Computed values

MoZn7 in No. 225 / rev-vdW-DF2 (remark: not checked against measurements) / harmonic free energy of formation at 200 °C 0.005 eV/atom / harmonic free energy of formation at 300 °C 0.008 eV/atom / harmonic free energy of formation at 400 °C 0.011 eV/atom
β-Nb2N / RPBE//rev-vdW-DF2 (remark: not checked against measurements) / harmonic free energy of formation at 200 °C (from solid Nb and N2 gas at 1 bar) -0.639 eV/atom / harmonic free energy of formation at 300 °C (from solid Nb and N2 gas at 1 bar) -0.603 eV/atom / harmonic free energy of formation at 400 °C (from solid Nb and N2 gas at 1 bar) -0.567 eV/atom
Magnéli phase Ti6O11 in P-1 / r²SCAN+rVV10//rev-vdW-DF2 (remark: not checked against measurements; has imaginary modes; its phonons are doubtful; open d shells are described poorly without a U; a lower electronic state may exist) / harmonic free energy of formation at 200 °C (from solid Ti and O2 gas at 1 bar) -3.055 eV/atom / harmonic free energy of formation at 300 °C (from solid Ti and O2 gas at 1 bar) -2.995 eV/atom / harmonic free energy of formation at 400 °C (from solid Ti and O2 gas at 1 bar) -2.937 eV/atom
WI2 in Cmce / rev-vdW-DF2 (remark: not checked against measurements) / harmonic free energy of formation at 200 °C (from solid W and I2 gas at 1 bar) -0.151 eV/atom / harmonic free energy of formation at 300 °C (from solid W and I2 gas at 1 bar) -0.098 eV/atom / harmonic free energy of formation at 400 °C (from solid W and I2 gas at 1 bar) -0.044 eV/atom
Nb5Si3 in No. 140 / rev-vdW-DF2 (remark: not checked against measurements) / harmonic free energy of formation at 200 °C -0.625 eV/atom / harmonic free energy of formation at 300 °C -0.619 eV/atom / harmonic free energy of formation at 400 °C -0.613 eV/atom
L12 Zr3Al / r²SCAN+rVV10//rev-vdW-DF2 (remark: not checked against measurements) / harmonic free energy of formation at 200 °C -0.308 eV/atom / harmonic free energy of formation at 300 °C -0.305 eV/atom / harmonic free energy of formation at 400 °C -0.302 eV/atom
beta-HfF4 / r²SCAN+rVV10//rev-vdW-DF2 (remark: not checked against measurements; has imaginary modes) / harmonic free energy of formation at 200 °C (from solid Hf and F2 gas at 1 bar) -3.778 eV/atom / harmonic free energy of formation at 300 °C (from solid Hf and F2 gas at 1 bar) -3.712 eV/atom / harmonic free energy of formation at 400 °C (from solid Hf and F2 gas at 1 bar) -3.646 eV/atom
ScZn2 in No. 194 / r²SCAN+rVV10//rev-vdW-DF2 (remark: not checked against measurements; counts from a magnetic state of an element, which rev-vdW-DF2 finds nonmagnetic) / harmonic free energy of formation at 200 °C -0.384 eV/atom / harmonic free energy of formation at 300 °C -0.381 eV/atom / harmonic free energy of formation at 400 °C -0.377 eV/atom
NbCl4 in No. 12 / r²SCAN+rVV10//rev-vdW-DF2 (remark: not checked against measurements) / harmonic free energy of formation at 200 °C (from solid Nb and Cl2 gas at 1 bar) -1.288 eV/atom / harmonic free energy of formation at 300 °C (from solid Nb and Cl2 gas at 1 bar) -1.224 eV/atom / harmonic free energy of formation at 400 °C (from solid Nb and Cl2 gas at 1 bar) -1.161 eV/atom
anti-CdI2-type Ta2C / r²SCAN+rVV10//rev-vdW-DF2 (remark: not checked against measurements) / harmonic free energy of formation at 200 °C -0.699 eV/atom / harmonic free energy of formation at 300 °C -0.694 eV/atom / harmonic free energy of formation at 400 °C -0.689 eV/atom
Nb4C3 in No. 221 / r²SCAN+rVV10//rev-vdW-DF2 (remark: not checked against measurements; has imaginary modes) / harmonic free energy of formation at 200 °C -0.541 eV/atom / harmonic free energy of formation at 300 °C -0.542 eV/atom / harmonic free energy of formation at 400 °C -0.542 eV/atom
MoBr3 in No. 193 / rev-vdW-DF2 (remark: not checked against measurements; has imaginary modes; open d shells are described poorly without a U) / harmonic free energy of formation at 200 °C (from solid Mo and Br2 gas at 1 bar) -0.478 eV/atom / harmonic free energy of formation at 300 °C (from solid Mo and Br2 gas at 1 bar) -0.421 eV/atom / harmonic free energy of formation at 400 °C (from solid Mo and Br2 gas at 1 bar) -0.365 eV/atom
Ru5Si3 in No. 55 / RPBE//rev-vdW-DF2 (remark: not checked against measurements) / harmonic free energy of formation at 200 °C -0.440 eV/atom / harmonic free energy of formation at 300 °C -0.443 eV/atom / harmonic free energy of formation at 400 °C -0.446 eV/atom
Ta3B2 in P4/mbm / RPBE//rev-vdW-DF2 (remark: not checked against measurements) / harmonic free energy of formation at 200 °C -0.659 eV/atom / harmonic free energy of formation at 300 °C -0.655 eV/atom / harmonic free energy of formation at 400 °C -0.650 eV/atom
Pt2Al3 in No. 164 / rev-vdW-DF2 (remark: not checked against measurements) / harmonic free energy of formation at 200 °C -0.972 eV/atom / harmonic free energy of formation at 300 °C -0.968 eV/atom / harmonic free energy of formation at 400 °C -0.965 eV/atom
CuBr2 in C2/m / rev-vdW-DF2 (remark: not checked against measurements; has imaginary modes; open d shells are described poorly without a U) / harmonic free energy of formation at 200 °C (from solid Cu and Br2 gas at 1 bar) -0.283 eV/atom / harmonic free energy of formation at 300 °C (from solid Cu and Br2 gas at 1 bar) -0.240 eV/atom / harmonic free energy of formation at 400 °C (from solid Cu and Br2 gas at 1 bar) -0.198 eV/atom
rhombohedral V2O3 / RPBE//rev-vdW-DF2 (remark: not checked against measurements; open d shells are described poorly without a U) / harmonic free energy of formation at 200 °C (from solid V and O2 gas at 1 bar) -1.785 eV/atom / harmonic free energy of formation at 300 °C (from solid V and O2 gas at 1 bar) -1.725 eV/atom / harmonic free energy of formation at 400 °C (from solid V and O2 gas at 1 bar) -1.666 eV/atom
RuC in No. 187 / optB88-vdW//rev-vdW-DF2 (remark: not checked against measurements; has imaginary modes) / harmonic free energy of formation at 200 °C 0.559 eV/atom / harmonic free energy of formation at 300 °C 0.552 eV/atom / harmonic free energy of formation at 400 °C 0.545 eV/atom
Ti7O13 in No. 2 / optB88-vdW//rev-vdW-DF2 (remark: not checked against measurements; has imaginary modes; open d shells are described poorly without a U; a lower electronic state may exist) / harmonic free energy of formation at 200 °C (from solid Ti and O2 gas at 1 bar) -2.984 eV/atom / harmonic free energy of formation at 300 °C (from solid Ti and O2 gas at 1 bar) -2.924 eV/atom / harmonic free energy of formation at 400 °C (from solid Ti and O2 gas at 1 bar) -2.865 eV/atom
V6C5 in P3112 / RPBE//rev-vdW-DF2 (remark: not checked against measurements) / harmonic free energy of formation at 200 °C -0.536 eV/atom / harmonic free energy of formation at 300 °C -0.530 eV/atom / harmonic free energy of formation at 400 °C -0.524 eV/atom
Zr4Al3 in No. 191 / rev-vdW-DF2 (remark: not checked against measurements) / harmonic free energy of formation at 200 °C -0.440 eV/atom / harmonic free energy of formation at 300 °C -0.434 eV/atom / harmonic free energy of formation at 400 °C -0.428 eV/atom
Pd3B in No. 62 / optB88-vdW//rev-vdW-DF2 (remark: not checked against measurements; counts from a falsely ferromagnetic state of an element) / harmonic free energy of formation at 200 °C -0.251 eV/atom / harmonic free energy of formation at 300 °C -0.254 eV/atom / harmonic free energy of formation at 400 °C -0.257 eV/atom
tetragonal ZrAl3 / RPBE//rev-vdW-DF2 (remark: not checked against measurements) / harmonic free energy of formation at 200 °C -0.449 eV/atom / harmonic free energy of formation at 300 °C -0.443 eV/atom / harmonic free energy of formation at 400 °C -0.436 eV/atom
B6C in Cmcm / RPBE//rev-vdW-DF2 (remark: not checked against measurements) / harmonic free energy of formation at 200 °C -0.039 eV/atom / harmonic free energy of formation at 300 °C -0.039 eV/atom / harmonic free energy of formation at 400 °C -0.039 eV/atom
Co2Al5 in P63/mmc / optB88-vdW//rev-vdW-DF2 (remark: not checked against measurements) / harmonic free energy of formation at 200 °C -0.449 eV/atom / harmonic free energy of formation at 300 °C -0.444 eV/atom / harmonic free energy of formation at 400 °C -0.439 eV/atom
B20 CoSi in P213 / rev-vdW-DF2 (remark: not checked against measurements) / harmonic free energy of formation at 200 °C -0.569 eV/atom / harmonic free energy of formation at 300 °C -0.567 eV/atom / harmonic free energy of formation at 400 °C -0.565 eV/atom
CdI2-type VI2 / RPBE//rev-vdW-DF2 (remark: not checked against measurements; open d shells are described poorly without a U) / harmonic free energy of formation at 200 °C (from solid V and I2 gas at 1 bar) -0.239 eV/atom / harmonic free energy of formation at 300 °C (from solid V and I2 gas at 1 bar) -0.184 eV/atom / harmonic free energy of formation at 400 °C (from solid V and I2 gas at 1 bar) -0.130 eV/atom
ZrSi2-type HfSi2 / optB88-vdW//rev-vdW-DF2 (remark: not checked against measurements) / harmonic free energy of formation at 200 °C -0.465 eV/atom / harmonic free energy of formation at 300 °C -0.463 eV/atom / harmonic free energy of formation at 400 °C -0.462 eV/atom
CrB-type ZrSi / r²SCAN+rVV10//rev-vdW-DF2 (remark: not checked against measurements) / harmonic free energy of formation at 200 °C -0.986 eV/atom / harmonic free energy of formation at 300 °C -0.980 eV/atom / harmonic free energy of formation at 400 °C -0.974 eV/atom
D022 NbAl3 in No. 139 / optB88-vdW//rev-vdW-DF2 (remark: not checked against measurements) / harmonic free energy of formation at 200 °C -0.383 eV/atom / harmonic free energy of formation at 300 °C -0.375 eV/atom / harmonic free energy of formation at 400 °C -0.367 eV/atom
AlB2-type TaB2 / r²SCAN+rVV10//rev-vdW-DF2 (remark: not checked against measurements) / harmonic free energy of formation at 200 °C -0.699 eV/atom / harmonic free energy of formation at 300 °C -0.698 eV/atom / harmonic free energy of formation at 400 °C -0.698 eV/atom
Mn5Si3-type Zr5Si3 in No. 193 / r²SCAN+rVV10//rev-vdW-DF2 (remark: not checked against measurements) / harmonic free energy of formation at 200 °C -0.873 eV/atom / harmonic free energy of formation at 300 °C -0.869 eV/atom / harmonic free energy of formation at 400 °C -0.865 eV/atom